DFT results

P21/c monoclinic phase of Hf₀.₅Zr₀.₅O₂ with Ba dopants at 3.12% of cation sites and charge-neutralizing O vacancies at 1.56% of sites, +2% biaxial strain relative to the polar phase's (111) plane, lowest-energy orientation for this phase, one Zr₁₆Hf₁₅BaO₆₃ SQS cell
functional: r2SCAN+rVV10
ECN of Ba: 6.3
average bond distance of Ba to its bonded neighbors: 2.581 angstrom
ECN of Hf: 6.6
average bond distance of Hf to its bonded neighbors: 2.123 angstrom
ECN of Zr: 6.6
average bond distance of Zr to its bonded neighbors: 2.137 angstrom